First-principles data

crystal & functional & remark & thermodynamic threshold energy at 0 K [eV] \\
\hline
gas-phase dissociative electron attachment e⁻ + GeHMe → GeH⁻ + CH3 & r2SCAN-D4//ωB97X-D3(BJ) & not checked against measurements & 1.16 \\